{"formula": "cubic Cu (copper)", "sg": "Fm-3m, no. 225", "case": "under [100] uniaxial compressive stress", "xc": "RPBE", "true compressive stress (at 10% compressive strain) [GPa]": 3.09, "true compressive stress (at 12% compressive strain) [GPa]": 2.73}
{"formula": "[1-10]-axis Σ11 (332) symmetric tilt CSL boundary in Rh (fcc)", "xc": "PBEsol", "remark": "the same calculation in r2SCAN missed its lab check", "grain boundary energy [J/m²]": 1.312}
{"formula": "wurtzite aluminum nitride", "sg": "P63mc, no. 186", "case": "C(i) center, charge 0, spin 1, about Cs symmetry, nucleus: Al with 4 N at 1.81 to 1.87 Å, 2.81 Å from the atom with the most spin", "xc": "DD-PBE0 on HSE06 geometries", "remark": "the ground state is unsure; the isotropic part lacks core polarization", "isotropic ²⁷Al hyperfine coupling a [MHz]": 40.6, "axial ²⁷Al hyperfine coupling b (A∥ = a + 2b) [MHz]": 3.92}
{"formula": "the gas-phase dissociation Hf(iPr)Cl3 → Hf(iPr)Cl2 + Cl", "xc": "B2GP-PLYP-D3(BJ)//ωB97X-D3(BJ)", "remark": "not checked against measurements", "bond dissociation energy at 0 K [eV]": 5.54}
{"formula": "CFBr⁻(g) → CF(g) + Br⁻(g)", "xc": "ωB97M-V//ωB97X-D3(BJ)", "remark": "not checked against measurements", "dissociation energy at 0 K [eV]": 0.68}
{"formula": "OH-terminated α-cristobalite SiO2(101), 4.9 single SiOH/nm²", "case": "reaction O-H* + MgCp2 → O-Mg(C5H5)* + CpH (first ligand exchange), surface supercell of 1.63 nm²", "xc": "transition-state theory on rev-vdW-DF2//r2SCAN+rVV10", "remark": "r2SCAN+rVV10 missed its lab check on barriers; the products lie above the transition state", "log10 of the rate constant of crossing the barrier in s⁻¹ (from the adsorbed state, 100 °C)": 10.0, "log10 of the rate constant of crossing the barrier in s⁻¹ (from the adsorbed state, 200 °C)": 10.5, "log10 of the rate constant of crossing the barrier in s⁻¹ (from the adsorbed state, 300 °C)": 10.9, "log10 of the rate constant of crossing the barrier in s⁻¹ (from the adsorbed state, 400 °C)": 11.2}
{"formula": "adsorbed ruthenium cluster of 5 atoms on clean IrO2(110)", "case": "adsorption only, no surface reaction", "xc": "PBEsol", "remark": "the same calculation in r2SCAN+rVV10 missed its lab check; may include a change of the surface itself; the thin slab distorts", "energy of the heaped or upright form less the flat-lying form [eV]": -0.76}
{"formula": "aluminum at a Σ5 (001) twist boundary in body-centered cubic molybdenum", "case": "solute in place of Mo, solute density per area 1.01 nm⁻²", "xc": "r2SCAN + Landauer transport", "remark": "this method missed its lab check on pure metals' clean boundaries; may not be converged", "specific resistance added to the clean boundary's [fΩ m²]": 0.030, "specific resistance [fΩ m²]": 1.15, "mean electron reflection probability [%]": 58.7, "Landauer conductance per area [×10¹⁵ S/m²]": 0.5103}